* CaMn2P2 [P-3m1, #164], no spin: PBEsol volume 15.8 Å³ per atom
* Ga5AlN6 [Pm]: LDA (remark: doubtful: it includes the strain energy of another functional's geometry) energy of formation -0.87 eV per atom
* indium gallium zinc oxide [R3m, #160], -3% uniaxial strain along [11-20]: PBE+D3(BJ) hole mass (harmonic mean over directions) 1.080 m_e
* La3TlC [Pm-3m, #221]: SCAN volume 28.5 Å³ per atom